Simulation summary

W (space group No. 229), ordered alloy with Ti on 1 of 16 W sites, charge-neutral W₁₅Ti cell with Pm-3m symmetry, uniaxial tensile loading along [100], all other stress components relaxed to zero
functional: r2SCAN meta-GGA
volume strain ε_V in tension at ε = 15%: 5.6 %
volume strain ε_V in tension at ε = 16.4%: 5.8 %
volume strain ε_V in tension at ε = 17.5%: 5.9 %
volume strain ε_V in tension at ε = 18.8%: 6.0 %
volume strain ε_V in tension at ε = 20%: 6.0 %